ScIn3AlN5 [R3m] | DFT (r2SCAN) | bulk modulus: 151 GPa
InAl2BAs4 [Cm] | MACE-MPA-0 (machine-learned potential) | bulk modulus: 67 GPa
FeCo2Pt3 [Cm] | MACE-MPA-0 (machine-learned potential) (remark: doubtful) | bulk modulus: 212 GPa
NaCaP [F-43m] | N12 | bulk modulus: 42 GPa
Rb2TlAs [Amm2], constrained to the Cs2TlAs lattice | SevenNet-0 (machine-learned potential) (remark: doubtful: it relaxed to a cell whose proportions differ from the given one's by over 8%) | bulk modulus: 4 GPa
ScNbInC [P-3m1] | DFT (r2SCAN) | bulk modulus: 122 GPa
BaSrCo2Rh4In8 [P2/m] | PET-OMat-S (machine-learned potential) | bulk modulus: 60 GPa
Mg3Cu4Ga [I4/mmm] | DFT (PBEsol) | bulk modulus: 87 GPa